At the r²SCAN level, AsCoMn (F-43m) shows a density of 7.38 g/cc, an E_compound − E_competing phases of 83 meV atom⁻¹, a cohesion energy of 3.86 eV/atom and a Fermi-level density of states of 0.58 per eV per atom.
At the r²SCAN level, TiPt6Cu5 (Cmmm) shows a density of 15.49 g/cc, an E_compound − E_competing phases of -2 meV atom⁻¹, a cohesion energy of 5.28 eV/atom and a Fermi-level density of states of 0.38 per eV per atom.
According to r²SCAN, BS5SrW (P-1) has a density of 4.07 g/cc, an E_compound − E_competing phases of 48 meV atom⁻¹ and a cohesion energy of 4.93 eV/atom.
At the r²SCAN level, Cu2MgO4 (P2/c) (spin polarisation off) shows a density of 4.70 g/cc and a cohesion energy of 4.20 eV/atom.